Simulation summary

The band of the rock of PH2 bonded to Ge (one mode per cell) at the reacting site after the step PH3(g) → PH2* + H* (at the two atoms of one dimer (bare Ge and bare Ge)) on pristine Si(001)(2×1) (2.4 nm² cell) was studied in PBEsol (remark: the product may have lower forms), where its harmonic vibrational frequency equals 657 1/cm.